DFT results

Within r2SCAN+rVV10, BPTeSe3 in #1 is found to have a crystal density of 4.70 g/cm³, an energy above the convex hull of competing phases of 44 meV per atom and an E_coh of 3.54 eV per atom.